Ba₂Sr₂HfSnS₈ (Pm, No. 6)
functional: PBEsol
remark: doubtful: the cell and its end members may not have kept one structure
E_mix (ref. BaSrSnS₄ and BaSrHfS₄, both P21/m): 0.562 meV atom⁻¹